Relaxed structures from a DFT study of the reaction (O)2Al(OiPr)* + H2O → (O)2Al(OH)* + iPrOH (co-reactant's ligand exchange; following O-H* + AlMe2(OiPr) → O-AlMe(OiPr)* + CH4 and then O-H* + O-AlMe(OiPr)* → (O)2Al(OiPr)* + CH4; the grafted Al is bonded to two O and one OH of the surface) on hydroxylated α-Al2O3(0001), with 15.3 bridging OH per nm²

They can include metastable forms and reference structures, such as a clean host or a free molecule. Learned potentials proposed many of the starting structures, and made any amorphous part.

A slab (Al50C3H28O86), relaxed in r2SCAN+rVV10 with the first 35 atoms held:
167
Lattice="12.5758 0 0 -6.2879 10.891 0 0 0 25" pbc="T T F"
Al 0.001 0 6
Al 8.085 1.556 6
Al 3.594 3.112 6
Al -0.897 4.668 6
Al 7.187 6.224 6
Al 2.696 7.78 6
Al -1.796 9.335 6
O 11.002 0.59 6.137
O 1.299 1.069 6.137
O 3.871 1.453 6.137
O 6.511 2.146 6.137
O 9.383 2.625 6.137
O -0.621 3.009 6.137
O 2.019 3.702 6.137
O 4.892 4.181 6.137
O 7.464 4.565 6.137
O -2.472 5.258 6.137
O 0.401 5.737 6.137
O 2.972 6.121 6.137
O 5.612 6.814 6.137
O -4.091 7.293 6.137
O -1.519 7.677 6.137
O 1.121 8.369 6.137
O 3.994 8.848 6.137
O 6.565 9.233 6.137
O -3.37 9.925 6.137
O -0.498 10.404 6.137
O 2.074 10.788 6.137
Al 5.39 1.038 7.002
Al 0.899 2.594 7.002
Al 8.984 4.149 7.002
Al 4.492 5.705 7.002
Al 0.001 7.261 7.002
Al -4.49 8.817 7.002
Al 3.594 10.373 7.002
Al 2.693 0.518 7.278
Al 10.78 2.075 7.283
Al 6.29 3.63 7.28
Al 1.796 5.19 7.281
Al -2.693 6.742 7.28
Al 5.389 8.3 7.282
Al 0.901 9.854 7.282
O 4.273 0.067 8.286
O 6.788 0.56 8.281
O 9.598 0.937 8.281
O -0.214 1.619 8.276
O 2.299 2.116 8.274
O 5.102 2.485 8.283
O 7.866 3.177 8.283
O 10.379 3.673 8.275
O 0.618 4.046 8.276
O 3.374 4.735 8.281
O 5.89 5.224 8.278
O 8.696 5.599 8.279
O -1.113 6.291 8.277
O 1.404 6.789 8.277
O 4.209 7.157 8.281
O 6.972 7.841 8.281
O -3.092 8.334 8.276
O -0.28 8.715 8.277
O 2.481 9.404 8.284
O 4.992 9.895 8.277
O -4.774 10.265 8.278
Al 3.587 3.114 9.139
Al 7.185 6.216 9.148
Al -1.791 9.327 9.146
Al 8.088 1.556 9.156
Al -0.898 4.67 9.153
Al 2.7 7.784 9.162
Al 6.287 10.888 9.157
Al 5.386 1.036 9.612
Al 0.887 2.6 9.602
Al 8.989 4.149 9.61
Al 4.484 5.717 9.612
Al 0.012 7.266 9.61
Al -4.503 8.806 9.606
Al 3.597 10.379 9.62
O 1.126 0.971 10.448
O -0.63 3.236 10.438
O 4.708 4.071 10.449
O 8.366 0.13 10.473
O 11.188 0.486 10.471
O 3.851 1.675 10.485
O 6.689 2.032 10.47
O 9.19 2.532 10.482
O 2.206 3.58 10.478
O 7.466 4.78 10.475
O -2.286 5.154 10.462
O 0.223 5.639 10.452
O 2.972 6.348 10.47
O 5.803 6.702 10.465
O 8.308 7.177 10.473
O -1.51 7.908 10.458
O 1.31 8.267 10.471
O 3.813 8.748 10.474
O 6.564 9.456 10.458
O -3.181 9.793 10.451
O -0.686 10.304 10.472
Al 2.681 0.468 11.325
Al 10.794 2.092 11.422
Al 6.272 3.618 11.375
Al 1.789 5.193 11.427
Al -2.665 6.742 11.361
Al 5.401 8.305 11.401
Al 0.906 9.859 11.395
Al 12.546 0.048 11.741
Al 8.075 1.584 11.731
Al 3.588 3.163 11.696
Al -0.844 4.693 11.725
Al 7.17 6.236 11.712
Al 2.68 7.8 11.741
Al -1.817 9.36 11.724
O -4.754 10.483 12.532
O 4.047 0.022 12.603
O 6.939 0.453 12.609
H 4.818 0.617 12.605
O 9.602 1.145 12.602
O -0.388 1.586 12.581
O 5.079 2.641 12.565
O -1.96 3.582 12.641
O 0.658 4.246 12.576
O 3.199 4.667 12.609
O 6.024 5.113 12.582
H 3.94 5.295 12.634
O 8.715 5.71 12.607
O -1.318 6.219 12.601
O 1.53 6.684 12.594
O 4.226 7.33 12.575
O 6.788 7.749 12.628
O -2.944 8.213 12.605
O -0.285 8.899 12.578
O 2.274 9.329 12.634
O 5.16 9.778 12.62
O 2.423 2.069 12.727
O 7.587 3.078 12.655
H 8.192 3.821 12.732
H 9.827 4.129 12.734
H -0.558 6.823 12.651
H 7.532 8.374 12.652
H 3.026 9.944 12.672
Al 0.758 2.68 13.271
H 7.328 0.179 13.443
H 2.908 1.611 13.43
H -2.531 7.934 13.426
H 9.81 1.478 13.476
H 5.264 2.906 13.466
H 6.309 4.88 13.467
H 8.833 6.106 13.474
H 1.757 6.338 13.46
H 4.38 7.583 13.485
H -0.1 9.133 13.486
H 5.537 9.536 13.47
H -4.584 10.564 13.489
O 0.94 2.542 15.005
H 10.803 2.801 15.026
H -0.395 4.916 14.986
O 1.682 0.031 15.233
H 1.398 0.986 15.288
H -3.795 10.849 15.74
C 0.074 4.606 15.924
H 11.341 1.396 15.976
C -1.287 2.487 15.955
C 0.111 3.087 16.023
H 1.088 5.01 15.952
H 10.678 2.824 16.796
H -0.494 5.032 16.756
H 0.567 2.808 16.983

A slab (Al50C3H28O86), relaxed in r2SCAN+rVV10 with the first 35 atoms held:
167
Lattice="12.5758 0 0 -6.2879 10.891 0 0 0 25" pbc="T T F"
Al 0.001 0 6
Al 8.085 1.556 6
Al 3.594 3.112 6
Al -0.897 4.668 6
Al 7.187 6.224 6
Al 2.696 7.78 6
Al -1.796 9.335 6
O 11.002 0.59 6.137
O 1.299 1.069 6.137
O 3.871 1.453 6.137
O 6.511 2.146 6.137
O 9.383 2.625 6.137
O -0.621 3.009 6.137
O 2.019 3.702 6.137
O 4.892 4.181 6.137
O 7.464 4.565 6.137
O -2.472 5.258 6.137
O 0.401 5.737 6.137
O 2.972 6.121 6.137
O 5.612 6.814 6.137
O -4.091 7.293 6.137
O -1.519 7.677 6.137
O 1.121 8.369 6.137
O 3.994 8.848 6.137
O 6.565 9.233 6.137
O -3.37 9.925 6.137
O -0.498 10.404 6.137
O 2.074 10.788 6.137
Al 5.39 1.038 7.002
Al 0.899 2.594 7.002
Al 8.984 4.149 7.002
Al 4.492 5.705 7.002
Al 0.001 7.261 7.002
Al -4.49 8.817 7.002
Al 3.594 10.373 7.002
Al 2.693 0.518 7.278
Al 10.78 2.075 7.283
Al 6.29 3.63 7.281
Al 1.796 5.19 7.281
Al -2.693 6.741 7.279
Al 5.389 8.3 7.282
Al 0.901 9.854 7.282
O 4.273 0.067 8.286
O 6.788 0.56 8.281
O 9.598 0.937 8.282
O -0.214 1.619 8.276
O 2.299 2.116 8.274
O 5.101 2.485 8.284
O 7.866 3.177 8.283
O 10.379 3.673 8.275
O 0.618 4.046 8.277
O 3.374 4.735 8.281
O 5.89 5.224 8.278
O 8.697 5.599 8.279
O -1.113 6.291 8.277
O 1.403 6.789 8.277
O 4.209 7.157 8.281
O 6.972 7.84 8.282
O -3.092 8.333 8.276
O -0.281 8.715 8.277
O 2.481 9.405 8.284
O 4.993 9.895 8.277
O -4.774 10.265 8.278
Al 3.586 3.114 9.141
Al 7.185 6.216 9.147
Al -1.791 9.327 9.146
Al 8.088 1.555 9.156
Al -0.898 4.67 9.154
Al 2.7 7.784 9.162
Al 6.287 10.888 9.157
Al 5.386 1.036 9.612
Al 0.887 2.6 9.602
Al 8.989 4.149 9.61
Al 4.483 5.717 9.613
Al 0.012 7.266 9.611
Al -4.503 8.805 9.606
Al 3.597 10.379 9.62
O 1.126 0.97 10.448
O -0.631 3.236 10.44
O 4.708 4.071 10.45
O -3.18 9.792 10.45
O 8.367 0.13 10.473
O 11.188 0.485 10.472
O 3.85 1.675 10.487
O 6.689 2.033 10.47
O 9.191 2.532 10.482
O 2.206 3.578 10.479
O 7.466 4.78 10.475
O -2.287 5.153 10.464
O 0.223 5.639 10.451
O 2.971 6.348 10.47
O 5.803 6.702 10.465
O 8.308 7.176 10.473
O -1.51 7.908 10.458
O 1.31 8.268 10.472
O 3.813 8.748 10.474
O 6.564 9.456 10.459
O -0.686 10.304 10.472
Al 2.682 0.466 11.323
Al 10.794 2.091 11.423
Al 6.272 3.618 11.374
Al 1.789 5.194 11.427
Al -2.665 6.742 11.363
Al 5.401 8.305 11.4
Al 0.906 9.86 11.395
Al 12.546 0.046 11.741
Al 8.074 1.586 11.73
Al 3.588 3.162 11.699
Al -0.845 4.693 11.727
Al 7.171 6.237 11.711
Al 2.679 7.8 11.741
Al -1.816 9.36 11.724
O -4.752 10.483 12.532
O 4.046 0.023 12.6
O 6.939 0.454 12.609
H 4.817 0.618 12.604
O 9.6 1.148 12.605
O -0.389 1.582 12.58
O 5.081 2.642 12.566
O 0.66 4.246 12.573
O 3.2 4.669 12.608
O 6.024 5.114 12.582
H 3.941 5.296 12.633
O 8.715 5.712 12.607
O -1.318 6.219 12.601
O 1.531 6.684 12.595
O 4.226 7.33 12.574
O 6.787 7.75 12.628
O -2.944 8.213 12.604
O -0.284 8.9 12.578
O 2.274 9.33 12.634
O 5.16 9.777 12.619
O 2.423 2.073 12.739
O 7.59 3.082 12.652
O -1.95 3.577 12.653
H 8.196 3.827 12.715
H -0.557 6.823 12.651
H 7.532 8.375 12.651
H 3.027 9.944 12.674
H 9.838 4.12 12.769
Al 0.754 2.68 13.268
H 7.333 0.178 13.441
H 2.902 1.599 13.436
H -2.533 7.937 13.428
H 9.805 1.51 13.47
H 5.266 2.912 13.465
H 6.313 4.88 13.466
H 8.829 6.109 13.474
H 1.76 6.337 13.46
H 4.38 7.58 13.484
H -0.1 9.135 13.487
H 5.535 9.534 13.469
H -4.567 10.571 13.484
H -0.431 4.913 14.903
O 0.869 2.555 15.01
O 1.745 0.083 15.213
H 1.413 1.02 15.293
H -1.13 2.618 15.519
H 2.529 0.02 15.762
C -0.163 3.001 15.885
C -0.222 4.52 15.9
H 0.737 4.921 16.239
H -1.003 4.868 16.581
H 0.119 1.339 17.24
C 0.092 2.43 17.269
H 1.053 2.79 17.645
H -0.688 2.736 17.967

A slab (Al50C3H28O86), relaxed in r2SCAN+rVV10 with the first 35 atoms held:
167
Lattice="12.5758 0 0 -6.2879 10.891 0 0 0 25" pbc="T T F"
Al 0.001 0 6
Al 8.085 1.556 6
Al 3.594 3.112 6
Al -0.897 4.668 6
Al 7.187 6.224 6
Al 2.696 7.78 6
Al -1.796 9.335 6
O 11.002 0.59 6.137
O 1.299 1.069 6.137
O 3.871 1.453 6.137
O 6.511 2.146 6.137
O 9.383 2.625 6.137
O -0.621 3.009 6.137
O 2.019 3.702 6.137
O 4.892 4.181 6.137
O 7.464 4.565 6.137
O -2.472 5.258 6.137
O 0.401 5.737 6.137
O 2.972 6.121 6.137
O 5.612 6.814 6.137
O -4.091 7.293 6.137
O -1.519 7.677 6.137
O 1.121 8.369 6.137
O 3.994 8.848 6.137
O 6.565 9.233 6.137
O -3.37 9.925 6.137
O -0.498 10.404 6.137
O 2.074 10.788 6.137
Al 5.39 1.038 7.002
Al 0.899 2.594 7.002
Al 8.984 4.149 7.002
Al 4.492 5.705 7.002
Al 0.001 7.261 7.002
Al -4.49 8.817 7.002
Al 3.594 10.373 7.002
Al 2.694 0.518 7.278
Al 10.78 2.076 7.283
Al 6.29 3.631 7.281
Al 1.796 5.189 7.281
Al -2.693 6.741 7.281
Al 5.389 8.3 7.282
Al 0.901 9.854 7.282
O 4.273 0.065 8.284
O 6.789 0.56 8.28
O 9.598 0.936 8.281
O -0.214 1.619 8.279
O 2.297 2.115 8.272
O 5.103 2.485 8.279
O 7.866 3.177 8.283
O 10.379 3.673 8.275
O 0.615 4.045 8.275
O 3.375 4.736 8.277
O 5.89 5.225 8.278
O 8.696 5.6 8.28
O -1.114 6.29 8.278
O 1.403 6.788 8.277
O 4.209 7.157 8.281
O 6.972 7.843 8.284
O -3.093 8.335 8.278
O -0.28 8.714 8.277
O 2.481 9.404 8.283
O 4.994 9.895 8.28
O -4.774 10.266 8.281
Al 3.587 3.112 9.132
Al 7.185 6.217 9.15
Al -1.791 9.329 9.146
Al 8.088 1.556 9.156
Al -0.899 4.669 9.157
Al 2.699 7.783 9.162
Al -6.287 10.888 9.157
Al 5.388 1.036 9.611
Al 0.887 2.6 9.602
Al 8.985 4.149 9.612
Al 4.484 5.715 9.612
Al 0.011 7.264 9.61
Al -4.499 8.809 9.609
Al 3.596 10.377 9.619
O -0.63 3.234 10.442
O 4.709 4.071 10.443
O 8.368 0.129 10.473
O 11.186 0.485 10.473
O 1.128 0.97 10.461
O 3.852 1.674 10.47
O 6.69 2.032 10.469
O 9.191 2.531 10.48
O 2.205 3.585 10.466
O 7.463 4.78 10.478
O -2.288 5.151 10.464
O 0.221 5.638 10.454
O 2.971 6.348 10.468
O 5.802 6.703 10.466
O 8.306 7.178 10.476
O -1.512 7.907 10.456
O 1.31 8.266 10.471
O 3.814 8.747 10.473
O 6.569 9.46 10.471
O -3.185 9.798 10.46
O -0.686 10.302 10.468
Al 2.697 0.488 11.344
Al 10.789 2.094 11.423
Al 6.267 3.614 11.389
Al 1.788 5.192 11.425
Al -2.667 6.739 11.361
Al 5.398 8.301 11.398
Al 0.905 9.859 11.393
Al 12.537 0.047 11.737
Al 8.07 1.584 11.729
Al 3.589 3.164 11.679
Al -0.846 4.691 11.735
Al 7.168 6.23 11.716
Al 2.678 7.798 11.74
Al -1.815 9.355 11.721
O 5.076 2.642 12.548
O 4.047 0 12.606
O 6.94 0.449 12.608
H 4.801 0.614 12.636
O 9.597 1.152 12.611
O -0.39 1.58 12.581
O 0.658 4.244 12.581
O 3.195 4.662 12.602
O 6.017 5.112 12.582
H 3.942 5.282 12.635
O 8.714 5.71 12.607
O -1.321 6.219 12.601
O 1.531 6.682 12.593
O 4.226 7.329 12.573
O 6.786 7.749 12.633
O -2.941 8.207 12.611
H 7.539 8.363 12.646
O -0.282 8.893 12.574
O 2.274 9.327 12.635
O 5.154 9.777 12.62
O -4.76 10.471 12.558
O 2.442 2.058 12.692
O 7.59 3.078 12.653
O -1.96 3.576 12.651
H 8.191 3.826 12.728
H 9.828 4.121 12.748
H -0.557 6.819 12.651
H 3.026 9.941 12.675
Al 0.786 2.663 13.236
H 7.341 0.175 13.436
H -2.507 7.911 13.416
H 9.773 1.551 13.465
H 2.974 1.829 13.501
H 5.179 2.811 13.486
H 6.263 4.861 13.473
H 8.829 6.107 13.473
H 1.76 6.33 13.456
H 4.374 7.568 13.487
H -0.101 9.136 13.481
H 5.527 9.51 13.463
H -4.536 10.644 13.472
O 0.997 2.487 14.967
H 11.375 1.041 15.111
O 3.554 1.943 15.119
H 2.612 2.17 15.341
H -0.748 3.473 15.449
H 3.707 1.056 15.454
C -0.074 2.713 15.875
C 11.714 1.426 16.075
H -0.226 0.668 16.542
H 10.845 1.589 16.718
H 1.065 4.156 16.999
C 0.493 3.245 17.179
H 1.161 2.503 17.625
H -0.301 3.466 17.896

A slab (Al50C3H28O86), relaxed in r2SCAN+rVV10 with the first 35 atoms held:
167
Lattice="12.5758 0 0 -6.2879 10.891 0 0 0 25" pbc="T T F"
Al 0.001 0 6
Al 8.085 1.556 6
Al 3.594 3.112 6
Al -0.897 4.668 6
Al 7.187 6.224 6
Al 2.696 7.78 6
Al -1.796 9.335 6
O 11.002 0.59 6.137
O 1.299 1.069 6.137
O 3.871 1.453 6.137
O 6.511 2.146 6.137
O 9.383 2.625 6.137
O -0.621 3.009 6.137
O 2.019 3.702 6.137
O 4.892 4.181 6.137
O 7.464 4.565 6.137
O -2.472 5.258 6.137
O 0.401 5.737 6.137
O 2.972 6.121 6.137
O 5.612 6.814 6.137
O -4.091 7.293 6.137
O -1.519 7.677 6.137
O 1.121 8.369 6.137
O 3.994 8.848 6.137
O 6.565 9.233 6.137
O -3.37 9.925 6.137
O -0.498 10.404 6.137
O 2.074 10.788 6.137
Al 5.39 1.038 7.002
Al 0.899 2.594 7.002
Al 8.984 4.149 7.002
Al 4.492 5.705 7.002
Al 0.001 7.261 7.002
Al -4.49 8.817 7.002
Al 3.594 10.373 7.002
Al 2.694 0.517 7.278
Al 10.78 2.075 7.284
Al 6.291 3.631 7.28
Al 1.796 5.19 7.28
Al -2.693 6.741 7.281
Al 5.389 8.299 7.282
Al 0.901 9.854 7.282
O 4.274 0.066 8.284
O 6.789 0.56 8.281
O 9.598 0.936 8.282
O -0.213 1.619 8.278
O 2.297 2.116 8.272
O 5.103 2.486 8.278
O 7.867 3.177 8.283
O 10.379 3.673 8.276
O 0.616 4.046 8.276
O 3.375 4.736 8.277
O 5.89 5.225 8.278
O 8.696 5.599 8.281
O -1.113 6.291 8.278
O 1.403 6.788 8.277
O 4.209 7.156 8.281
O 6.973 7.842 8.284
O -3.092 8.335 8.278
O -0.281 8.715 8.277
O 2.482 9.404 8.283
O 4.994 9.894 8.28
O -4.774 10.266 8.28
Al 3.589 3.113 9.126
Al -1.79 9.329 9.147
Al 8.088 1.557 9.158
Al -0.9 4.669 9.156
Al 7.185 6.215 9.152
Al 2.699 7.784 9.162
Al 6.288 10.888 9.158
Al 5.391 1.036 9.611
Al 0.887 2.6 9.602
Al 8.986 4.149 9.613
Al 4.486 5.717 9.609
Al 0.01 7.266 9.611
Al -4.5 8.806 9.608
Al 3.595 10.378 9.621
O -0.628 3.236 10.442
O 4.711 4.072 10.443
O 8.366 0.128 10.473
O 11.189 0.486 10.472
O 1.129 0.971 10.459
O 3.85 1.675 10.465
O 6.69 2.033 10.469
O 9.192 2.53 10.48
O 2.207 3.587 10.469
O 7.463 4.779 10.48
O -2.286 5.153 10.463
O 0.221 5.639 10.452
O 2.972 6.346 10.47
O 5.804 6.702 10.466
O 8.307 7.176 10.477
O -1.513 7.907 10.458
O 1.309 8.267 10.471
O 3.815 8.746 10.473
O 6.57 9.46 10.47
O -3.185 9.796 10.457
O -0.687 10.302 10.47
Al 2.694 0.482 11.328
Al 10.791 2.094 11.425
Al 6.27 3.611 11.398
Al 1.782 5.195 11.42
Al -2.667 6.739 11.364
Al 5.402 8.301 11.399
Al 0.905 9.859 11.4
Al 12.537 0.05 11.741
Al 8.074 1.584 11.733
Al 3.595 3.161 11.666
Al -0.842 4.692 11.732
Al 7.17 6.227 11.719
Al 2.679 7.802 11.739
Al -1.817 9.359 11.724
O 4.042 0.017 12.599
O 6.932 0.453 12.601
H 4.807 0.62 12.622
O 9.602 1.143 12.602
O -0.388 1.582 12.584
O 5.07 2.644 12.553
O -1.958 3.579 12.643
O 0.665 4.242 12.579
O 3.217 4.679 12.6
O 6.018 5.111 12.584
H 3.956 5.314 12.582
O 8.717 5.709 12.608
O -1.317 6.219 12.602
O 1.529 6.683 12.586
O 4.226 7.325 12.571
O 6.786 7.747 12.633
O -2.945 8.213 12.609
H 7.541 8.358 12.648
O -0.287 8.897 12.58
O 2.272 9.326 12.634
O 5.154 9.775 12.616
O -4.756 10.478 12.553
O 2.431 2.072 12.696
O 7.591 3.074 12.654
H 8.191 3.82 12.747
H 9.827 4.123 12.738
H -0.56 6.827 12.651
H 3.018 9.948 12.678
Al 0.764 2.669 13.273
H -2.525 7.928 13.426
H 7.285 0.206 13.458
H 9.8 1.48 13.478
H 2.958 1.783 13.459
H 5.13 2.828 13.496
H 6.246 4.864 13.482
H 8.833 6.092 13.48
H 1.725 6.359 13.467
H 4.381 7.55 13.488
H -0.108 9.137 13.489
H 5.512 9.515 13.467
H -4.531 10.613 13.473
H 3.49 4.026 14.332
O 1.056 2.519 14.98
H 10.902 2.723 15.026
O 3.731 3.402 15.042
H -0.322 4.835 15.227
H 2.857 3.052 15.299
H 11.473 1.216 15.777
C -1.175 2.298 15.903
C 0.212 2.911 16.051
C 0.14 4.431 16.134
H 1.143 4.853 16.229
H 10.788 2.508 16.783
H 0.668 2.528 16.974
H -0.451 4.75 16.997

A slab (Al50C3H26O85), relaxed in r2SCAN+rVV10 with the first 35 atoms held:
164
Lattice="12.5758 0 0 -6.2879 10.891 0 0 0 25" pbc="T T F"
Al 0.001 0 6
Al 8.085 1.556 6
Al 3.594 3.112 6
Al -0.897 4.668 6
Al 7.187 6.224 6
Al 2.696 7.78 6
Al -1.796 9.335 6
O 11.002 0.59 6.137
O 1.299 1.069 6.137
O 3.871 1.453 6.137
O 6.511 2.146 6.137
O 9.383 2.625 6.137
O -0.621 3.009 6.137
O 2.019 3.702 6.137
O 4.892 4.181 6.137
O 7.464 4.565 6.137
O -2.472 5.258 6.137
O 0.401 5.737 6.137
O 2.972 6.121 6.137
O 5.612 6.814 6.137
O -4.091 7.293 6.137
O -1.519 7.677 6.137
O 1.121 8.369 6.137
O 3.994 8.848 6.137
O 6.565 9.233 6.137
O -3.37 9.925 6.137
O -0.498 10.404 6.137
O 2.074 10.788 6.137
Al 5.39 1.038 7.002
Al 0.899 2.594 7.002
Al 8.984 4.149 7.002
Al 4.492 5.705 7.002
Al 0.001 7.261 7.002
Al -4.49 8.817 7.002
Al 3.594 10.373 7.002
Al 2.694 0.518 7.278
Al 10.78 2.075 7.283
Al 6.29 3.631 7.281
Al 1.795 5.19 7.281
Al -2.693 6.741 7.28
Al 5.389 8.3 7.282
Al 0.901 9.854 7.282
O 4.273 0.066 8.285
O 6.788 0.56 8.281
O 9.598 0.936 8.282
O -0.214 1.619 8.277
O 2.299 2.114 8.273
O 5.103 2.486 8.281
O 7.867 3.177 8.283
O 10.379 3.673 8.275
O 0.616 4.045 8.275
O 3.375 4.736 8.279
O 5.89 5.224 8.278
O 8.696 5.6 8.279
O -1.114 6.291 8.277
O 1.402 6.788 8.277
O 4.208 7.157 8.281
O 6.971 7.842 8.284
O -3.093 8.335 8.277
O -0.281 8.715 8.277
O 2.481 9.404 8.284
O 4.993 9.894 8.279
O -4.775 10.265 8.28
Al 3.587 3.113 9.134
Al 7.185 6.216 9.147
Al -1.792 9.328 9.146
Al 8.089 1.555 9.158
Al -0.899 4.669 9.156
Al 2.698 7.784 9.162
Al 6.287 10.888 9.157
Al 5.389 1.036 9.61
Al 0.886 2.6 9.603
Al 8.989 4.148 9.611
Al 4.482 5.717 9.612
Al 0.009 7.265 9.611
Al -4.502 8.807 9.608
Al 3.596 10.378 9.621
O -0.63 3.234 10.441
O 4.709 4.073 10.447
O 8.366 0.129 10.474
O 11.187 0.486 10.471
O 1.126 0.967 10.455
O 3.856 1.677 10.476
O 6.689 2.032 10.469
O 9.19 2.531 10.482
O 2.207 3.582 10.469
O 7.465 4.78 10.475
O -2.288 5.153 10.462
O 0.22 5.639 10.452
O 2.97 6.347 10.47
O 5.802 6.701 10.465
O 8.306 7.178 10.475
O -1.513 7.909 10.458
O 1.308 8.267 10.471
O 3.812 8.745 10.473
O 6.566 9.457 10.468
O -3.185 9.797 10.457
O -0.689 10.304 10.472
Al 2.69 0.484 11.327
Al 10.793 2.093 11.428
Al 6.271 3.615 11.375
Al 1.785 5.191 11.428
Al -2.667 6.739 11.363
Al 5.397 8.3 11.4
Al 0.904 9.859 11.397
Al 12.536 0.046 11.739
Al 8.074 1.583 11.733
Al 3.588 3.166 11.685
Al -0.845 4.692 11.731
Al 7.169 6.232 11.712
Al 2.676 7.799 11.741
Al -1.819 9.358 11.724
O -4.757 10.469 12.547
O 4.039 0.016 12.606
O 6.935 0.454 12.607
H 4.807 0.613 12.624
O 9.6 1.148 12.607
O -0.386 1.573 12.586
O 5.074 2.639 12.564
O -1.951 3.574 12.646
O 0.66 4.245 12.573
O 3.197 4.663 12.61
O 6.021 5.11 12.583
H 3.939 5.29 12.636
O 8.713 5.709 12.607
O -1.321 6.22 12.6
O 1.528 6.684 12.593
O 4.224 7.326 12.573
O 6.784 7.746 12.632
O -2.945 8.212 12.61
H 7.535 8.361 12.645
O -0.287 8.899 12.577
O 2.272 9.328 12.634
O 5.149 9.775 12.612
O 2.416 2.058 12.681
O 7.586 3.08 12.651
H 8.191 3.826 12.721
H -0.558 6.821 12.651
H 3.022 9.945 12.673
H 9.836 4.11 12.773
Al 0.743 2.679 13.284
H 7.317 0.185 13.446
H 2.898 1.706 13.442
H -2.52 7.924 13.423
H 9.81 1.5 13.475
H 5.258 2.903 13.465
H 6.306 4.876 13.468
H 8.833 6.098 13.477
H 1.744 6.341 13.463
H 4.373 7.558 13.489
H -0.101 9.124 13.488
H 5.492 9.531 13.474
H -4.534 10.579 13.472
O 0.964 2.563 14.987
H -0.429 4.844 15.106
H 1.984 4.324 15.352
C 1.235 3.665 15.829
C -0.033 4.48 16.057
H -0.792 3.851 16.53
H 0.161 5.339 16.707
H 2.721 2.568 16.945
C 1.817 3.149 17.135
H 1.092 2.496 17.627
H 2.064 3.97 17.811

A slab (Al50H20O85), relaxed in r2SCAN+rVV10 with the first 35 atoms held:
155
Lattice="12.5758 0 0 -6.2879 10.891 0 0 0 25" pbc="T T F"
Al 0.001 0 6
Al 8.085 1.556 6
Al 3.594 3.112 6
Al -0.897 4.668 6
Al 7.187 6.224 6
Al 2.696 7.78 6
Al -1.796 9.335 6
O 11.002 0.59 6.137
O 1.299 1.069 6.137
O 3.871 1.453 6.137
O 6.511 2.146 6.137
O 9.383 2.625 6.137
O -0.621 3.009 6.137
O 2.019 3.702 6.137
O 4.892 4.181 6.137
O 7.464 4.565 6.137
O -2.472 5.258 6.137
O 0.401 5.737 6.137
O 2.972 6.121 6.137
O 5.612 6.814 6.137
O -4.091 7.293 6.137
O -1.519 7.677 6.137
O 1.121 8.369 6.137
O 3.994 8.848 6.137
O 6.565 9.233 6.137
O -3.37 9.925 6.137
O -0.498 10.404 6.137
O 2.074 10.788 6.137
Al 5.39 1.038 7.002
Al 0.899 2.594 7.002
Al 8.984 4.149 7.002
Al 4.492 5.705 7.002
Al 0.001 7.261 7.002
Al -4.49 8.817 7.002
Al 3.594 10.373 7.002
Al 2.693 0.518 7.278
Al 10.78 2.075 7.283
Al 6.29 3.631 7.28
Al 1.795 5.189 7.281
Al -2.692 6.741 7.28
Al 5.389 8.3 7.282
Al 0.901 9.854 7.282
O 4.273 0.066 8.285
O 6.788 0.56 8.281
O 9.598 0.936 8.281
O -0.214 1.619 8.277
O 2.299 2.115 8.273
O 5.103 2.486 8.28
O 7.866 3.177 8.283
O 10.379 3.673 8.275
O 0.616 4.045 8.276
O 3.375 4.736 8.278
O 5.89 5.225 8.277
O 8.696 5.6 8.279
O -1.113 6.29 8.279
O 1.402 6.788 8.278
O 4.209 7.157 8.281
O 6.972 7.843 8.284
O -3.093 8.335 8.278
O -0.28 8.715 8.277
O 2.481 9.404 8.284
O 4.994 9.894 8.279
O -4.775 10.266 8.279
Al 3.587 3.113 9.133
Al 7.185 6.217 9.147
Al -1.79 9.328 9.146
Al 8.088 1.556 9.156
Al -0.898 4.668 9.159
Al 2.698 7.783 9.163
Al 6.287 10.889 9.157
Al 5.389 1.035 9.61
Al 0.887 2.601 9.603
Al 8.989 4.149 9.61
Al 4.482 5.718 9.611
Al 0.011 7.262 9.612
Al -4.502 8.808 9.607
Al 3.595 10.378 9.62
O -0.63 3.235 10.44
O 4.711 4.073 10.444
O 8.366 0.128 10.473
O 11.186 0.486 10.47
O 1.127 0.969 10.455
O 3.857 1.677 10.475
O 6.689 2.032 10.468
O 9.189 2.531 10.48
O 2.207 3.582 10.47
O 7.465 4.781 10.475
O -2.288 5.152 10.463
O 0.222 5.636 10.457
O 2.97 6.347 10.47
O 5.803 6.703 10.465
O 8.307 7.178 10.475
O -1.512 7.908 10.457
O 1.308 8.266 10.471
O 3.812 8.746 10.473
O 6.568 9.46 10.469
O -3.186 9.798 10.459
O -0.688 10.303 10.471
Al 2.691 0.485 11.328
Al 10.791 2.095 11.424
Al 6.273 3.617 11.374
Al 1.786 5.187 11.433
Al -2.665 6.738 11.36
Al 5.398 8.303 11.398
Al 0.904 9.857 11.396
Al 12.535 0.052 11.739
Al 8.073 1.582 11.729
Al 3.592 3.168 11.683
Al -0.842 4.687 11.739
Al 7.169 6.234 11.712
Al 2.676 7.796 11.74
Al -1.819 9.358 11.724
O 4.041 0.015 12.605
O 6.935 0.452 12.606
H 4.81 0.612 12.622
O 9.598 1.146 12.605
O -0.392 1.585 12.579
O 5.077 2.641 12.562
O -1.963 3.576 12.647
O 0.659 4.234 12.586
O 3.2 4.665 12.605
O 6.023 5.112 12.582
H 3.94 5.294 12.632
O 8.713 5.709 12.606
O -1.321 6.218 12.6
O 1.529 6.68 12.595
O 4.226 7.328 12.572
O 6.785 7.749 12.632
O -2.945 8.21 12.609
H 7.536 8.365 12.647
O -0.287 8.898 12.577
O 2.272 9.326 12.634
O 5.151 9.777 12.613
O -4.761 10.476 12.554
O 2.429 2.059 12.682
O 7.586 3.077 12.652
H 8.193 3.82 12.728
H 9.826 4.125 12.742
H -0.559 6.819 12.652
H 3.023 9.943 12.672
Al 0.766 2.663 13.289
H 7.32 0.182 13.444
H 2.913 1.709 13.444
H -2.518 7.923 13.421
H 9.799 1.516 13.467
H 5.253 2.906 13.464
H 6.307 4.875 13.466
H 8.835 6.102 13.473
H 1.75 6.335 13.462
H 4.376 7.564 13.487
H -0.105 9.131 13.487
H 5.508 9.524 13.467
H -4.56 10.632 13.478
O 1.118 2.398 14.956
H 0.495 2.551 15.662
